Simulation summary

* hydroxylated wurtzite ZnO(0001) surface with 5.6 OH per nm² in bridge sites, surface Zn atom (bonded to 4 O; 1.3 Å below the adsorbate-free surface's top heavy atom; one of 3 alike) beside reacted AlEt3 (split into C4H10Al (on O) and C2H5 (on Zn)), adsorption density 0.92 nm⁻²: HSE06 ΔSCF on r²SCAN+rVV10 geometries (remark: its lab check passed, but had no case like this; the slab has an unscreened polarization field; the slab's own field lowers the top's lines by roughly 0.2 eV against the substrate's; its calibration, in a metal, may not carry over; other products may be lower) E_B(Zn 2p3/2) (adsorbate-free surface E_vac = 0, calibrated to one experimental line) 1024.49 eV